When the gallium vacancy adjacent to hafnium replacing gallium in β-Ga<sub>2</sub>O<sub>3</sub> in C2/m (Ga sites: CN = 4 to O, d<sub>avg</sub> = 1.84 Å, and CN = 4 to O, d<sub>avg</sub> = 1.84 Å, M = 2 μB (q = +2), 1 μB (q = +1)) is calculated with HSE06 + one-dimensional multiphonon theory (remark: one charge is never the lowest (negative U); the pair isn't bound at some charges; the carrier changes its orbital on the way; one vibration describes it poorly; from an extrapolated curve; other routes probably dominate; such values missed their lab check badly, and real capture can be far faster), the direct NMP electron capture cross section, 300 K, charge state +2 is 5.4e-17 cm², the direct NMP electron capture cross section, 150 K, charge state +2 is 6.1e-17 cm², the direct NMP electron capture cross section, 450 K, charge state +2 is 4.7e-17 cm², the C<sub>n</sub> (300 K, direct multiphonon capture, defect charge q = +2 before capture) is 1.2e-09 cm³/s and the activation energy of the electron capture cross-section near 300 K, charge state +2 is -0.01 eV. We ran HSE06 + one-dimensional multiphonon theory on substitutional carbon adjacent to substitutional bismuth in diamond-cubic Ge (spin-polarized, total moment 0 μB at charge state +1 and 1 μB at charge state 0) (remark: from an extrapolated curve; near or past the s-wave limit, so it only shows fast capture; such values missed their lab check badly, and real capture can be far faster) and found that its direct NMP electron capture cross section, 300 K, charge state +1 is 9.9e-14 cm², its direct NMP electron capture cross section, 150 K, charge state +1 is 7.1e-14 cm², its direct NMP electron capture cross section, 450 K, charge state +1 is 1.1e-13 cm², its C<sub>n</sub> (300 K, direct multiphonon capture, defect charge q = +1 before capture) is 2.5e-06 cm³/s and its activation energy of the electron capture cross-section near 300 K, charge state +1 is 0.01 eV. We ran HSE06 + one-dimensional multiphonon theory on a hydrogen interstitial adjacent to a hydrogen interstitial in β-Si<sub>3</sub>N<sub>4</sub> (M<sub>tot</sub> = 1 μ_B at q = -1, M<sub>tot</sub> = 0 μ_B at q = -2, metastable state at q = -2) (remark: one charge is never the lowest (negative U); the pair isn't bound at some charges; such values missed their lab check badly, and real capture can be far faster) and found that its direct NMP electron capture cross section, 300 K, charge state -1 is 8.1e-22 cm², its direct NMP electron capture cross section, 150 K, charge state -1 is 1.2e-24 cm², its direct NMP electron capture cross section, 450 K, charge state -1 is 2.4e-20 cm², its C<sub>n</sub> (300 K, direct multiphonon capture, defect charge q = -1 before capture) is 1.1e-14 cm³/s and its activation energy of the electron capture cross-section near 300 K, charge state -1 is 0.24 eV. We ran DD-r2SCAN + one-dimensional multiphonon theory with HSE06 coupling on iridium replacing silicon in zincblende Si<sub>0.5</sub>Ge<sub>0.5</sub> (alloy with ordered site occupancy, spin-only moment 0 μ_B at charge state +1, 1 μ_B at charge state 0) (remark: other routes probably dominate; such values missed their lab check badly, and real capture can be far faster) and found that its direct non-radiative multiphonon capture cross-section for holes at 300 K, defect initially in charge state 0 is 2.1e-20 cm². When S on O's site in HfZrO4 in Pc (on the O site with 2 Hf + 2 Zr neighbours at a mean 2.19 Å, net spin 1 μB at charge +5 and 0 μB at charge +4, in a metastable form at charge +5) is calculated with HISS + one-dimensional multiphonon theory with HSE06 coupling (remark: it has rearranged away from the named sites; one charge is never the lowest (negative U); an unsure charge correction; a lower structure may be missing; the host also self-traps holes; the repulsion is overstated; such values missed their lab check badly, and real capture can be far faster), the direct non-radiative multiphonon capture cross-section for holes at 300 K, defect initially in charge state +4 is 9e-22 cm². We ran HISS + one-dimensional multiphonon theory with HSE06 coupling on the carbon vacancy adjacent to vanadium replacing silicon in 4H-SiC (on the hexagonal C and hexagonal Si sites, net moment 1 μB at charge 0 and 0 μB at charge -1) (remark: the spin is unsure; the carrier changes its orbital on the way; such values missed their lab check badly, and real capture can be far faster) and found that its direct NMP electron capture cross section, 300 K, charge state 0 is 5.3e-21 cm². We ran r2SCAN + one-dimensional multiphonon theory with HSE06 coupling on a hydrogen interstitial adjacent to aluminum replacing gallium in wurtzite GaN (spin-polarized, total moment 1 μB at charge state 0 and 0 μB at charge state -1) (remark: one charge is never the lowest (negative U); the pair isn't bound at some charges; such values missed their lab check badly, and real capture can be far faster) and found that its direct NMP electron capture cross section, 300 K, charge state 0 is 5.6e-14 cm². We ran DD-r2SCAN + one-dimensional multiphonon theory with HSE06 coupling on gold replacing gallium in zincblende GaAs in F-43m (spin-polarized, total moment 1 μB at charge state -1 and 0 μB at charge state -2) (remark: other routes probably dominate; such values missed their lab check badly, and real capture can be far faster) and found that its direct NMP electron capture cross section, 300 K, charge state -1 is 2e-22 cm². When a silicon self-interstitial adjacent to substitutional bismuth in Si-I (M<sub>tot</sub> = 0 μ_B at q = +1, M<sub>tot</sub> = 1 μ_B at q = 0, metastable state at q = 0) is calculated with HISS + one-dimensional multiphonon theory with HSE06 coupling (remark: from an extrapolated curve; such values missed their lab check badly, and real capture can be far faster), the direct NMP electron capture cross section, 300 K, charge state +1 is 7.8e-15 cm². We ran r2SCAN + one-dimensional multiphonon theory with HSE06 coupling on Si on Al's site next to interstitial H in α-Al2O3 in R-3c (net spin 1 μB at charge -1 and 0 μB at charge -2, in a metastable form at charge -1) (remark: it has rearranged away from the named sites; such values missed their lab check badly, and real capture can be far faster) and found that its direct NMP electron capture cross section, 300 K, charge state -1 is 1.8e-16 cm². We ran HISS + one-dimensional multiphonon theory with HSE06 coupling on Cu on Zn's site in zinc-blende ZnS in F-43m (net spin 1 μB at charge 0 and 0 μB at charge -1) (remark: from an extrapolated curve; other routes probably dominate; such values missed their lab check badly, and real capture can be far faster) and found that its direct non-radiative multiphonon capture cross-section for holes at 300 K, defect initially in charge state -1 is 1.8e-22 cm². When C on O's site next to Sn on Hf's site in monoclinic HfO2 in P21/c (on the O site with 4 Hf neighbours at a mean 2.20 Å, net spin 2 μB at charge 0 and 1 μB at charge -1, in a metastable form at charge 0) is calculated with r2SCAN + one-dimensional multiphonon theory with HSE06 coupling (remark: one charge is never the lowest (negative U); the host also self-traps holes; from an extrapolated curve; other routes probably dominate; such values missed their lab check badly, and real capture can be far faster), the direct non-radiative multiphonon capture cross-section for holes at 300 K, defect initially in charge state -1 is 6.4e-20 cm².